Computed values

According to r2SCAN+U, inverse trirutile WV$_{2}$O$_{6}$ has an E$_{f}$ of -2.42 eV/atom.
At the r2SCAN meta-GGA level, a (133)-oriented surface of ZrPtCe$_{3}$O$_{9}$ in Fmmm, No. 69 shows an energy change upon NH$_{3}$ adsorption on a metal or metalloid ion of -2.33 eV.
According to r2SCAN meta-GGA, tetragonal Ag2BeSiSe4 in I-4 has a modulus of rigidity (G) of 19 GPa and a modulus of elasticity in tension of 52 GPa.
At the r2SCAN meta-GGA level, a (112)-oriented surface of NiHfP in Pnma, No. 62 (spin polarization neglected) shows a surface energy of 1.82 J/m².